Calculated properties

1. the reaction CH3N(CH3)CH2C(CH2)O* → CH3N(CH3)CHC(CH2)O* + H* on Ni/Si-terminated NiSi(010) (axes b < a < c): rev-vdW-DF2 (remark: this method missed its lab check) forward activation barrier from the adsorbed reactant 0.68 eV
2. the reaction NiO(tmeda)* → Ni(tmeda)* + O* on Ni(111), tmeda: tetramethylethylenediamine: RPBE//rev-vdW-DF2 (remark: the saddle has no imaginary mode on a rigid slab) forward activation barrier from the adsorbed reactant 0.02 eV
3. surface reaction Mo(C6H6)2* → Mo(cyclo[CCHCHCHCHCH])(C6H6)* + H* on Mo(321) precovered to 1.2 × 10¹⁴ C6H6 per cm², A = 1.67 nm²: rev-vdW-DF2 (remark: this method missed its lab check on clean surfaces' barriers; an adsorbate's ring lies on the surface, and has nearly left its metal; DFT didn't follow the whole path) forward activation barrier from the adsorbed reactant 0.36 eV
4. reaction Ru(acac)3* → Ru(acac)2* + acac* on Ru(10-15) precovered with 4.1 CH3 per nm², 1.69 nm² cell, acac: acetylacetonate: r²SCAN+rVV10//rev-vdW-DF2 (remark: the same calculation in rev-vdW-DF2 missed its lab check on clean surfaces' barriers) forward activation barrier from the adsorbed reactant 0.20 eV, ΔEa,app (covered − clean), with gas-phase reference states 2.10 eV
5. dissociation of adsorbed TaI5 into TaI4* and I* on Al-terminated Al3Ta(110) bearing 7.2 CH3 per nm², A = 1.4 nm²: RPBE//rev-vdW-DF2 (remark: the layer has a lower arrangement that the search missed; the layer rearranges into a higher form than its reference, and a lower one may exist; only an estimate, as no saddle converged; the reactant is unbound in this method, so this means little) forward activation barrier from the adsorbed reactant 0.53 eV
6. reaction Co(Me-amd)2* → Co(CH3NC(CH3)NCH2)(Me-amd)* + H* on Co/Si-terminated CoSi(100) precovered with 5.1 CH3 per nm², 1.56 nm² cell, Me-amd: N,N'-dimethylacetamidinate: rev-vdW-DF2 (remark: this method missed its lab check on clean surfaces' barriers) forward activation barrier from the adsorbed reactant 1.15 eV, ETS relative to the gas-phase reactant -1.91 eV
7. the reaction CH3Br* → CH3* + Br* on Si/Ti-terminated C54-TiSi2(131) (axes a < b < c): optB88-vdW//rev-vdW-DF2 (remark: the same calculation in rev-vdW-DF2 missed its lab check) forward activation barrier from the adsorbed reactant 0.48 eV, ETS relative to the gas-phase reactant -0.56 eV
8. CH2NH* → CHNH* + H* step on the (101) face of Al/Cu-terminated θ-CuAl2: rev-vdW-DF2 (remark: this method missed its lab check) forward activation barrier from the adsorbed reactant 1.15 eV, ETS relative to the gas-phase reactant -0.51 eV
9. NH2* → NH* + H* on N-precovered, Si-terminated tetragonal WSi2(112) (7.2 N/nm²), A = 1.24 nm²: r²SCAN+rVV10//rev-vdW-DF2 (remark: the same calculation in rev-vdW-DF2 missed its lab check on clean surfaces' barriers; the surface itself rearranges) forward activation barrier from the adsorbed reactant 1.64 eV, reverse barrier height, Eb,rev, from products at infinite separation on the surface 1.70 eV, ΔEa,app (covered − clean), with gas-phase reference states -0.20 eV
10. RhH(CO)4* → Rh(CO)4* + H* on Rh(111) precovered with 9.9 H/nm², A = 1.01 nm²: RPBE//rev-vdW-DF2 (remark: an adsorbed state may be short-lived; it may split as it lands) forward activation barrier from the adsorbed reactant 0.01 eV
11. reaction Hf(MeCp)(CH3)* → Hf(MeCp)* + CH3* on Si-terminated HfSi(210) (axes b < c < a): rev-vdW-DF2 (remark: this method missed its lab check) forward activation barrier from the adsorbed reactant 1.41 eV
12. surface Ru(CO)4 splitting into Ru(CO)3 and CO, all adsorbed, on Ru/Si-terminated CsCl-type RuSi(110) precovered with 14.4 Si per nm², A = 0.97 nm²: r²SCAN+rVV10//rev-vdW-DF2 (remark: the same calculation in rev-vdW-DF2 missed its lab check on clean surfaces' barriers; an adsorbed state may be short-lived) forward activation barrier from the adsorbed reactant 0.28 eV